When rhombohedral Y<sub>3</sub>La<sub>5</sub>S<sub>8</sub> (R-3m) is calculated with r2SCAN+rVV10, the E<sub>f</sub> is -2.47 eV atom⁻¹.

We ran r2SCAN+SOC on monoclinic Cu<sub>2</sub>Au<sub>4</sub>Ba<sub>3</sub> (C2/m) (remark: doubtful: it includes the strain energy of another functional's geometry) and found that its E<sub>f</sub> is -0.59 eV atom⁻¹.

When MgTe (R-3m) is calculated with r2SCAN+D3(BJ), the E<sub>f</sub> is -0.97 eV atom⁻¹. Measurements on MgTe (wurtzite (B4), P63mc) find a formation enthalpy of -208 kJ/mol (298 K).

When Ti6Pt7Al16 (Fm-3m) is calculated with LDA, the E<sub>f</sub> is -0.83 eV atom⁻¹.

When monoclinic BaSb<sub>2</sub>O<sub>4</sub> (C2/m) is calculated with MS0 (remark: doubtful: it includes the strain energy of another functional's geometry), the E<sub>f</sub> is -1.98 eV atom⁻¹.

We ran LDA on a sheet of monoclinic ZrSnBr<sub>6</sub> (C2/m) (1 layer) (remark: doubtful: it includes the strain energy of another functional's geometry) and found that its E<sub>f</sub> is -1.40 eV atom⁻¹.

When orthorhombic NiNbSi (Pnma) is calculated with SevenNet-l3i5 (machine-learned potential), the E<sub>f</sub> is -0.75 eV atom⁻¹.

When trigonal Al<sub>2</sub>SrH<sub>2</sub> (P-3m1) is calculated with OFR2 (remark: doubtful: it includes the strain energy of another functional's geometry), the E<sub>f</sub> is -0.37 eV atom⁻¹.

We ran PBEsol on triclinic ordered Tl<sub>2</sub>S<sub>0.5</sub>Te<sub>0.25</sub>Se<sub>0.25</sub> (P-1) and found that its E<sub>f</sub> is -0.27 eV atom⁻¹.

When tetragonal BiSn<sub>2</sub>Ga<sub>2</sub> (P4/mbm) is calculated with r2SCAN, the E<sub>f</sub> is 0.19 eV atom⁻¹.

When YbZnSn (P63mc) is calculated with HSE06 (remark: doubtful: it includes the strain energy of another functional's geometry), the E<sub>f</sub> is -0.54 eV atom⁻¹.

When tetragonal IrSrSi (P4/nmm) is calculated with r2SCAN, the E<sub>f</sub> is -0.82 eV atom⁻¹.